DFT results

## Si4O5N2 on (001)-oriented Si, Si dangling bond (backed by three Si, a model of the Pb1 centre) near the interface, 1.0 Å into the Si from interface 2, total charge 0, reaction: Si• + H2O → Si-OH + H
r²SCAN results
remark: one path at one site in one model; the bonds that change differ from those named; the released atom ends up bonded, not free; not checked against measurements
E_TS − E(DB⁰) − E(H2O, gas): 1.07 eV
final-state energy on the reaction path, measured from the unreacted neutral dangling bond and isolated H2O: 0.54 eV